| formula | symmetry | system | method | result |
|---|---|---|---|---|
| PbAlO(BO3) | Pnma | at 300 K | DFT-r2SCAN | κ_lat (a axis) 4.0 W/(m·K); κL along b 6.6 W/(m·K); κph ∥ c 4.6 W/(m·K) |
| tetragonal SrGe2P2 | No. 105 | at 600 K | DFT-r2SCAN | κ_lat 0.82 W/(m·K); isotope-pure lattice thermal conductivity (LTC) 0.82 W/(m·K); phonon thermal conductivity for a grain size of 100 nm 0.70 W/(m·K); phonon thermal diffusivity Dph 0.48 mm²/s; constant-volume heat capacity 1.71 MJ/(m³ K); heat-capacity-weighted anharmonic phonon linewidth as a percentage of frequency 6.2 |
| orthorhombic ordered Hg0.5Zn0.5Te | No. 31 | at 300 K | r2SCAN+rVV10 | κ_lat 1.1 W/(m·K); isotope-pure lattice thermal conductivity (LTC) 1.1 W/(m·K); phonon thermal conductivity for a grain size of 100 nm 0.70 W/(m·K); phonon thermal diffusivity Dph 0.84 mm²/s; constant-volume heat capacity 1.29 MJ/(m³ K); heat-capacity-weighted anharmonic phonon linewidth as a percentage of frequency 3.8 |
| orthorhombic Ga2SiO4F2 | No. 62 | at 600 K | DFT-r2SCAN | κ_lat (a axis) 6.0 W/(m·K); κL along b 5.4 W/(m·K); κph ∥ c 5.7 W/(m·K) |